Calculated properties

orthorhombic Pb(HF$_{2}$)$_{2}$ (Fddd) by r²SCAN shifted to the HSE06 gap -> direct optical absorption onset E$_{onset}$ at 1 μm⁻¹ 6.87 eV, theoretical blueshift of the absorption onset from the bandgap 0.17 eV, direct optical absorption onset E$_{onset}$ at 10 μm⁻¹ 7.05 eV, α at 589 nm (direct transitions only) 0.00 per μm, η$_{max}$ of an ideal 0.5 μm thick solar cell (direct transitions only) 0.0 %
CaScIO6 (P-31c) by DFT (r2SCAN) -> mean atoms-in-molecules (AIM) charge on Ca 1.69 e, mean atoms-in-molecules (AIM) charge on Sc 2.12 e, mean atoms-in-molecules (AIM) charge on I 3.67 e, mean atoms-in-molecules (AIM) charge on O -1.25 e
rhombohedral LiPaCS (R$\bar{3}$m) by r²SCAN shifted to the HSE06 gap -> RI (long-wavelength limit) 3.13, ε$_{inf}$ 9.79, refractive index n (λ = 589 nm) 3.60, birefringence Δn at long wavelengths 0.194, birefringence at 589 nm 0.420, direct optical absorption onset E$_{onset}$ at 1 μm⁻¹ 1.71 eV
LaIrF6 (P-31c) by DFT (r2SCAN) -> second-order elastic constant C$_{11}$ 22.1 GPa, second-order elastic constant C$_{12}$ 11.7 GPa, second-order elastic constant C$_{13}$ 18.4 GPa, second-order elastic constant C$_{33}$ 47.7 GPa, second-order elastic constant C$_{44}$ 9.5 GPa, second-order elastic constant C$_{15}$ -6.5 GPa
tetragonal Cs$_{2}$(N$_{3}$)Cl (P4/mbm) by r²SCAN+rVV10 -> energy offset between the first and second valence bands 0.27 eV
orthorhombic Mg$_{6}$Pt$_{5}$Ga (Immm) by DFT (r2SCAN) -> ε″ (interband, 3 eV) 9.2, ε″ (interband, 5 eV) 6.0
monoclinic CaGa$_{2}$TeO$_{6}$ (C2/c) by DFT (r2SCAN) -> principal EFG component V$_{zz}$ at the Ca site 3.06 ×10²¹ V/m², calcium electric field gradient (EFG) asymmetry parameter 0.44, magnitude of e²qQ/h at the Ca site 3.02 MHz, frequency of the uppermost Ca NQR line 0.634 MHz, principal EFG component V$_{zz}$ at the Ga site 6.49 ×10²¹ V/m², gallium electric field gradient (EFG) asymmetry parameter 0.70
trigonal RbRhIO$_{6}$ (P312) by DFT (r2SCAN) -> principal EFG component V$_{zz}$ at the Rb site -7.00 ×10²¹ V/m², rubidium electric field gradient (EFG) asymmetry parameter 0.09, magnitude of e²qQ/h at the Rb site 22.6 MHz, frequency of the uppermost Rb NQR line 11.3 MHz, principal EFG component V$_{zz}$ at the Rh site -16.7 ×10²¹ V/m², rhodium electric field gradient (EFG) asymmetry parameter 0.35
hexagonal BaAuSi (P$\bar{6}$m2) by DFT (r2SCAN) -> ε″ (interband, 0.5 eV) 2.2, ε″ (interband, 0.75 eV) 4.6, ε″ (interband, 1 eV) 19, ε″ (interband, 1.25 eV) 27, ε″ (interband, 1.5 eV) 24, ε″ (interband, 2 eV) 12
Y2TaC2 (C2/c) by DFT (r2SCAN) -> 4d-projected electron count per Y site in the occupied bands 2.0, 5d-projected electron count per Ta site in the occupied bands 3.6, 2p-projected electron count per C site in the occupied bands 3.3, carbon 2p band centre (filled states only, Fermi level at zero) -2.91 eV
orthorhombic Rh$_{2}$SiBi (Pmc2$_{1}$) by DFT (r2SCAN) -> NN Rh–Si separation 2.28 Å, NN Rh–Bi separation 2.69 Å
tetragonal Ti$_{4}$NbRh$_{5}$ (P4/mmm) by DFT (r2SCAN) -> mean atoms-in-molecules (AIM) charge on Ti 1.44 e, mean atoms-in-molecules (AIM) charge on Nb 1.00 e, mean atoms-in-molecules (AIM) charge on Rh -1.35 e